DFT results

VCrB (Ima2) | RPA@r²SCAN (remark: doubtful: the cell and its end members may not have kept one structure) | ΔH_mix relative to Cr2B (I4/mcm) and V2B (I4/mcm) -15.20 meV/atom